Simulation summary

At the r²SCAN level, polar orthorhombic (Pca21) ZrO2 with Zn on 3.12% of the cation sites and compensating vacancies on 1.56% of the O sites ((001) film at -2% biaxial strain, one quasi-random Zr31ZnO63 cell, single domain, axis 1 the long one and 3 along the polarization as counted from fluorite) (remark: not checked against measurements) shows an elastic constant C11 of 406 GPa, an elastic constant C22 of 375 GPa, an elastic constant C33 of 398 GPa, an elastic constant C23 of 144 GPa, an elastic constant C13 of 126 GPa and an elastic constant C12 of 177 GPa. At the ωB97M-V//ωB97X-D3(BJ) level, the gas-phase dissociative electron attachment e⁻ + Ge(OH)(dmamp) → Ge(OH)⁻ + dmamp (dmamp: 1-dimethylamino-2-methyl-2-propoxo) (remark: not checked against measurements) shows a thermochemical threshold energy at 0 K of 3.96 eV. At the r²SCAN+rVV10 level, the reaction Zn(en)* + 2 F* → Zn vacancy + ZnF2(en)(g) (en = ethylenediamine) at a top Zn atom (originally bonded to 4 F and 1 O) on fluorinated (10-10)-oriented wurtzite ZnO, fluorine areal density 11.9×10¹⁴ cm⁻² (periodic surface cell, 1.34 nm² in area) (remark: not checked against measurements; the surface is metastable, as it has a lower form) shows a desorption energy of the etch product of 3.30 eV. At the GGA-PBEsol level, interstitial H diffusion in zincblende GaAs in F-43m, No. 216 (path: the lowest for long-range travel, charge -1) (remark: the same calculation in r2SCAN missed its lab check) shows a lowest principal value of the saddle's elastic dipole less the ground state's orientation average (positive if it expands the crystal) of -4.8 eV, a middle principal value of the saddle's elastic dipole less the ground state's orientation average (positive if it expands the crystal) of -3.6 eV and a highest principal value of the saddle's elastic dipole less the ground state's orientation average (positive if it expands the crystal) of 9.4 eV.